## FeCrTeO6 (space group P42nm), (110) surface
the study of adsorption in HSE06 (starting from r²SCAN's structures) results
OH adsorption energy (HSE06): 0.43 eV

## PbTe$_5$O$_{11}$ (space group C2/c), (1 0 0) slab
the study of adsorption in HSE06 (starting from r²SCAN's structures) results
OH adsorption energy (HSE06): 2.08 eV

## corundum-type Mg$_4$Ta$_2$O$_9$, (0001) slab
the study of adsorption in HSE06 (starting from r²SCAN's structures) results
OH adsorption energy (HSE06): 2.13 eV

## Chevrel-phase Mo$_3$Se$_4$, (10$\bar{1}$1) slab
the study of adsorption in HSE06 (starting from r²SCAN+rVV10's structures) results
OH adsorption energy (HSE06): 0.29 eV
oxygen adsorption energy calculated with the HSE06 hybrid functional: 0.70 eV
ΔE$_{ads}$(O) − ΔE$_{ads}$(OH) (HSE06): 0.42 eV

## SrPt2Zn9 (space group I41/amd), (110) surface
the study of adsorption in HSE06 (starting from r²SCAN's structures) results
OH adsorption energy (HSE06): -1.06 eV
chlorine adsorption energy calculated with the HSE06 hybrid functional: -1.84 eV
ΔE$_{ads}$(Cl) − ΔE$_{ads}$(OH) (HSE06): -0.776 eV

## ZnTiNb2O8 (space group C2/c), (010) surface, slab: large
the study of adsorption in HSE06 (starting from r²SCAN's structures) results
OH adsorption energy (HSE06): 1.999 eV

## Gd$_5$Y$_3$O$_{12}$ (space group C2/c), (1 1 1) slab, slab: large
the study of adsorption in HSE06 (starting from r²SCAN's structures) results
OH adsorption energy (HSE06): 0.94 eV

## ZrCuGeAs (space group P4/nmm), (0 0 1) slab
the study of adsorption in HSE06 (starting from r²SCAN's structures) results
OH adsorption energy (HSE06): -0.107 eV

## La2AgAl3 (space group R-3m), (0001) surface
the study of adsorption in HSE06 (starting from r²SCAN's structures) results
OH adsorption energy (HSE06): -1.72 eV
chlorine adsorption energy calculated with the HSE06 hybrid functional: -2.46 eV
ΔE$_{ads}$(Cl) − ΔE$_{ads}$(OH) (HSE06): -0.74 eV

## FeAs$_2$O$_6$ (space group P$\bar{3}$1m), (0001) slab, slab: large
the study of adsorption in HSE06 (starting from r²SCAN's structures) results
OH adsorption energy (HSE06): 0.01 eV

## Y$_2$Ge$_2$O$_7$ (space group C2/m), (1 1 0) slab
the study of adsorption in HSE06 (starting from r²SCAN's structures) results
OH adsorption energy (HSE06): 2.01 eV

## ilmenite-type ZnTiO3 (space group R-3), (0001) surface
the study of adsorption in HSE06 (starting from r²SCAN's structures) results
OH adsorption energy (HSE06): 2.39 eV

## NaLaTiO$_4$ (space group P4/nmm), (0 0 1) slab
the study of adsorption in HSE06 (starting from r²SCAN's structures) results
OH adsorption energy (HSE06): 2.41 eV

## monoclinic DyNbO$_4$, (0 1 0) slab
the study of adsorption in HSE06 (starting from r²SCAN's structures) results
OH adsorption energy (HSE06): 2.25 eV

## HgWO$_4$ (space group C2/c), (1 1 0) slab
the study of adsorption in HSE06 (starting from r²SCAN's structures) results
OH adsorption energy (HSE06): 2.24 eV

## Ba$_2$VO$_4$ (space group P2$_1$/c), (0 0 1) slab
the study of adsorption in HSE06 (starting from r²SCAN's structures) results
OH adsorption energy (HSE06): -1.18 eV

## Ni$_5$Pd$_3$ (space group P4/mmm), (0 0 1) slab
the study of adsorption in HSE06 (starting from r²SCAN's structures) results
remark: on one of two sides that nearly tie
OH adsorption energy (HSE06): 0.77 eV
chlorine adsorption energy calculated with the HSE06 hybrid functional: -0.80 eV
ΔE$_{ads}$(Cl) − ΔE$_{ads}$(OH) (HSE06): -1.567 eV

## α-MnO$_2$, (1 1 0) slab
the study of adsorption in HSE06 (starting from r²SCAN's structures) results
OH adsorption energy (HSE06): 1.80 eV

## Zr3SiN (space group Cmcm), (010) surface
the study of adsorption in HSE06 (starting from r²SCAN's structures) results
OH adsorption energy (HSE06): -2.471 eV

## 2H-YCuO$_2$ (space group P6$_3$/mmc), (10$\bar{1}$0) slab
the study of adsorption in HSE06 (starting from r²SCAN's structures) results
OH adsorption energy (HSE06): 0.52 eV

## MgAl$_2$O$_4$ spinel, (1 0 0) slab
the study of adsorption in HSE06 (starting from r²SCAN's structures) results
OH adsorption energy (HSE06): 2.03 eV

## rock-salt NiO, (1 0 0) slab, slab: large
the study of adsorption in HSE06 (starting from r²SCAN's structures) results
OH adsorption energy (HSE06): 1.939 eV

## orthorhombic La$_2$Ti$_2$O$_7$ (space group Cmc2$_1$), (0 1 0) slab
the study of adsorption in HSE06 (starting from r²SCAN's structures) results
OH adsorption energy (HSE06): 2.32 eV

## LaZn$_{11}$ (space group I4$_1$/amd), (2 1 0) slab
the study of adsorption in HSE06 (starting from r²SCAN's structures) results
OH adsorption energy (HSE06): -0.90 eV
chlorine adsorption energy calculated with the HSE06 hybrid functional: -1.71 eV
ΔE$_{ads}$(Cl) − ΔE$_{ads}$(OH) (HSE06): -0.815 eV

## Ta$_3$GaN (space group Cmcm), (1 3 1) slab
the study of adsorption in HSE06 (starting from r²SCAN's structures) results
remark: on one of two sides that nearly tie
OH adsorption energy (HSE06): -2.168 eV

## ZnNiTe$_3$O$_8$ (space group C2), (1 1 1) slab
the study of adsorption in HSE06 (starting from r²SCAN's structures) results
OH adsorption energy (HSE06): 1.66 eV

## HfTi$_3$N$_2$ (space group Amm2), (0 1 0) slab
the study of adsorption in HSE06 (starting from r²SCAN's structures) results
OH adsorption energy (HSE06): -2.89 eV
chlorine adsorption energy calculated with the HSE06 hybrid functional: -3.36 eV
ΔE$_{ads}$(Cl) − ΔE$_{ads}$(OH) (HSE06): -0.475 eV

## SrBi2O6 (space group P-31m), (0001) surface
the study of adsorption in HSE06 (starting from r²SCAN's structures) results
remark: at this coverage
OH adsorption energy (HSE06): 2.59 eV

## SrPt$_2$Al$_3$ (space group C2/m), (2 0 $\bar{1}$) slab
the study of adsorption in HSE06 (starting from r²SCAN's structures) results
OH adsorption energy (HSE06): -1.64 eV
chlorine adsorption energy calculated with the HSE06 hybrid functional: -2.19 eV
ΔE$_{ads}$(Cl) − ΔE$_{ads}$(OH) (HSE06): -0.558 eV

## Mg4MnO5 (space group Immm), (010) surface
the study of adsorption in HSE06 (starting from r²SCAN's structures) results
OH adsorption energy (HSE06): 0.60 eV

## KNbO3 (space group Amm2), (100) surface
the study of adsorption in HSE06 (starting from r²SCAN's structures) results
OH adsorption energy (HSE06): 1.50 eV

## MgZnO$_2$ (space group P3m1), (11$\bar{2}$0) slab
the study of adsorption in HSE06 (starting from r²SCAN's structures) results
OH adsorption energy (HSE06): 1.83 eV